Calculations on a surface Ru atom (bonded to 6 Al and 4 Ru, and to C and O of the adsorbate; 0.1 Å above the adsorbate-free surface's top heavy atom) beside intact adsorbed acetic acid on bare RuAl(110) surface (coverage 1.00 per nm²) with r2SCAN+rVV10 yield a shortest Ru-Al bond distance of 2.54 Å, a largest bond length d(Ru–Al) of 2.73 Å, a shortest Ru–Ru bond length of 2.90 Å, a maximum Ru–Ru bond length of 3.05 Å, a surface–adsorbate Ru–C bond length of 2.09 Å and a surface–adsorbate Ru–O bond length of 2.21 Å.